Calculations on FeTaSe2 (P2_1/c) with r2SCAN+rVV10 yield a density of electronic states at εF of 0.15 per eV per atom.
With r2SCAN, we obtain for Cu2SeCl2 (C2/c) a density of electronic states at εF of 0.51 per eV per atom.
With r2SCAN, we obtain for BaYCu2O5 (P4/mmm) a density of electronic states at εF of 0.041 per eV per atom.
With r2SCAN+rVV10, we obtain for Ba2Ag3ZnBi4 (P-4m2) a density of electronic states at εF of 0.15 per eV per atom.